Computed values

crystal & symmetry & case & functional & remark & result \\
\hline
Hg5SeTe4 & Cm & Au substituting for Hg (site 5 of 5), 1 in 15 & DFT-r2SCAN & - & calculated ε(lowest unoccupied) − ε(highest occupied) 0.000 eV \\
Ge9Si7 & R3m & aluminum at the germanium position (site 6 of 9), 1/27 substitution & DFT-HSE06 & - & calculated ε(lowest unoccupied) − ε(highest occupied) 0.000 eV \\
platinum monosulfide & P4_2/m & silicon at the platinum position (site 3 of 3), 1/16 substitution & DFT-r2SCAN & - & calculated ε(lowest unoccupied) − ε(highest occupied) 0.000 eV \\
CuHg2GaSe4 & I-4 & tin at the gallium position, 1/5 substitution & DFT-r2SCAN & - & calculated ε(lowest unoccupied) − ε(highest occupied) 0.000 eV \\
KTaN2 & I-42d & carbon at the nitrogen position, 1/16 substitution & DSH & - & calculated ε(lowest unoccupied) − ε(highest occupied) 1.786 eV; total magnetization of the cell 1 μB; largest local magnetic moment (spin contribution) 0.452 μB \\
Ga3PAs2 & Pm & neutral missing arsenic atom (site 4 of 4), supercell size: 24 atoms & rSCAN & - & calculated ε(lowest unoccupied) − ε(highest occupied) 0.000 eV \\
MgVO3 & Cmcm & Sb substituting for V, 1 in 6 & HISS & - & calculated ε(lowest unoccupied) − ε(highest occupied) 1.681 eV; total magnetization of the cell 4 μB; largest local magnetic moment (spin contribution) 0.788 μB \\
Ti2Fe2Rh2GaAl & P-4m2 & scandium at the titanium position (site 2 of 2), 1/8 substitution & WC & - & calculated ε(lowest unoccupied) − ε(highest occupied) 0.000 eV \\
Ga3Al4As6Sb & Imm2 & neutral Al interstitial, 28-atom cell & DFT-PBEsol & - & calculated ε(lowest unoccupied) − ε(highest occupied) 0.000 eV \\
BiInMn2O6 & R3 & antimony at the bismuth position, 1/4 substitution & DFT-PBEsol & doubtful: the moment doesn't fit the electron count, so bands are partly filled on this k-mesh & calculated ε(lowest unoccupied) − ε(highest occupied) 0.000 eV \\
SnGe7Se3Te5 & Pm & neutral Ge vacancy (site 4 of 7), 32-atom cell & DFT-PBEsol & - & calculated ε(lowest unoccupied) − ε(highest occupied) 0.000 eV; calculated largest E_g near the Fermi energy 0.300 eV \\
InAl4As2Sb3 & R3m & sulfur at the arsenic position (site 1 of 2), 25% S-doped & OFR2 & - & calculated ε(lowest unoccupied) − ε(highest occupied) 0.000 eV \\
LaIrAs2 & R-3m & neutral missing iridium atom, supercell size: 32 atoms & DFT-PBEsol & - & calculated ε(lowest unoccupied) − ε(highest occupied) 0.000 eV \\
hafnium trisulfide & P2_1/m & ruthenium at the sulfur position (site 2 of 3), 16.7% Ru-doped & DD-RSH-CAM & doubtful: the moment doesn't fit the electron count, so bands are partly filled on this k-mesh & calculated ε(lowest unoccupied) − ε(highest occupied) 0.000 eV; total magnetization of the cell 0.833 μB; largest local magnetic moment (spin contribution) 0.689 μB \\
Ba5Pd2Sn & Fmmm & strontium at the barium position (site 3 of 3), 1/20 substitution & DFT-HSE06 & - & calculated ε(lowest unoccupied) − ε(highest occupied) 0.000 eV \\
Sn2Ge13Si & P3m1 & neutral silicon antisite on the germanium site (site 12 of 13), supercell size: 48 atoms & B1WC & doubtful & calculated ε(lowest unoccupied) − ε(highest occupied) 0.110 eV \\
Pb5SnS2Te4 & Pm & neutral lead antisite on the tellurium site (site 3 of 4), supercell size: 24 atoms & optB88-vdW & doubtful: the moment doesn't fit the electron count, so bands are partly filled on this k-mesh & calculated ε(lowest unoccupied) − ε(highest occupied) 0.000 eV \\
Rb2KTlI4 & P2/m & neutral missing thallium atom, supercell size: 32 atoms & DD-r²SCANH & doubtful: the run may have ended in a false, metastable or unconverged electronic or spin state & calculated ε(lowest unoccupied) − ε(highest occupied) 0.000 eV \\
Ga6Al2N3As5 & P1 & - & DFT-r2SCAN & - & calculated ε(lowest unoccupied) − ε(highest occupied) 0.000 eV \\
Hg2Zn2SeTe3 & R3m & - & vdW-DF2 & - & calculated ε(lowest unoccupied) − ε(highest occupied) 0.000 eV \\
cubic titanium(IV) sulfide & - & silicon at the titanium position, 1/16 substitution & DFT-PBEsol & - & calculated ε(lowest unoccupied) − ε(highest occupied) 0.000 eV \\
AgCd2GaTe4 & I-42m & tin at the gallium position, 1/4 substitution & DFT-PBEsol & - & calculated ε(lowest unoccupied) − ε(highest occupied) 0.000 eV \\
HfSn2S2Se4 & P3m1 & Cl substituting for S (next to 3 Hf), 1 in 8 & r²SCAN+D3(BJ) & - & calculated ε(lowest unoccupied) − ε(highest occupied) 0.000 eV \\
Zr2Pt2AlBi & Fdd2 & cobalt at the platinum position, 1/8 substitution & DFT-HSE06 & - & calculated ε(lowest unoccupied) − ε(highest occupied) 0.000 eV \\
Cd4ZnS4Te & Cm & - & DFT-HSE06 & - & calculated ε(lowest unoccupied) − ε(highest occupied) 0.555 eV \\
calcium orthostannate & Pbam & arsenic at the oxygen position (4-fold site), 1/16 substitution & DFT-PBEsol & - & calculated ε(lowest unoccupied) − ε(highest occupied) 0.098 eV \\
Ga5AlN4As2 & Cm & neutral Ga vacancy (site 5 of 5), 36-atom cell & DFT-HSE06 & - & calculated ε(lowest unoccupied) − ε(highest occupied) 0.000 eV \\
RuAl2 & I4/mmm & rhodium at the aluminum position, 1/18 substitution & r²SCAN+rVV10 & - & calculated ε(lowest unoccupied) − ε(highest occupied) 0.000 eV \\
germanium & P-3m1 & substitutional tantalum dopant, 1/36 substitution & DFT-HSE06 & doubtful: the k-mesh, or the interpolation on it, may be too coarse & calculated ε(lowest unoccupied) − ε(highest occupied) 0.197 eV; total magnetization of the cell 3 μB; largest local magnetic moment (spin contribution) 1.061 μB \\
Sn2BiSb3Te8 & Cm & neutral missing tellurium atom (site 5 of 8), supercell size: 42 atoms & DFT-HSE06 & - & calculated ε(lowest unoccupied) − ε(highest occupied) 0.123 eV \\
CaAgBi & Cmc2_1 & - & DFT-r2SCAN & - & calculated ε(lowest unoccupied) − ε(highest occupied) 0.079 eV \\
In7GaSb8 & Pmm2 & neutral missing antimony atom (site 2 of 6), supercell size: 32 atoms & DFT-HSE06 & - & calculated ε(lowest unoccupied) − ε(highest occupied) 0.000 eV \\